Calculated properties

compound & system & theory & remark & result \\
\hline
4H-SiC & point defect Cd$_{Si}$, 4H polytype, hexagonal (h) Si site, charge -2, no free-carrier scattering, averaged over directions & PBEsol (partly with r2SCAN force constants) + T-matrix and Boltzmann transport & the same calculation in r2SCAN missed its lab check on dopants that give free carriers; the defect's scattering is probably a little low; rough, as it's largely extrapolated to long waves; from a small supercell, whose images affect the defect strongly & lattice thermal conductivity κ$_{L}$ (300 K, 1e21 defects/cm³) 52.2 W/mK \\
zincblende InAs & point defect Zr$_{In}$, charge +1, no free-carrier scattering & HSE06 (partly with r2SCAN force constants) + T-matrix and Boltzmann transport & the same calculation in r2SCAN missed its lab check on dopants that give free carriers; the defect's scattering is probably a little low & lattice thermal conductivity κ$_{L}$ (300 K, 1e17 defects/cm³) 27.2 W/mK; lattice thermal conductivity at 300 K for a defect concentration of 1 × 10¹⁸ cm⁻³ 27.0 W/mK; lattice thermal conductivity at 300 K for a defect concentration of 1 × 10¹⁹ cm⁻³ 25.1 W/mK; phonon thermal conductivity at 300 K and a defect density of 1 × 10²⁰ cm⁻³ 16.9 W/mK; lattice thermal conductivity κ$_{L}$ (300 K, 1e21 defects/cm³) 7.82 W/mK \\